{"compound": "PbBaGeO4", "space_group": "P2_12_12_1", "method": "r2SCAN meta-GGA", "atomic volume [Å3/atom]": 17}